DFT results

r²SCAN gives hexagonal NaNbSe₂ [No. 194] (at 300 kelvin) a lattice thermal conductivity of 9.5 W/(m K), an isotopically pure lattice thermal conductivity of 9.8 W/(m K), a lattice thermal conductivity in 100 nm grains of 6.3 W/(m K), a lattice thermal diffusivity of 5.0 mm²/s, an isochoric heat capacity of 1.89 MJ/(m³ K) and a heat capacity weighted anharmonic linewidth percent of frequency of 0.85.
r²SCAN gives monoclinic scandium aluminate [No. 11] an electron Frohlich coupling of 4.66, an electron polaron binding of 448 meV and a mean longitudinal polar phonon of 89 meV.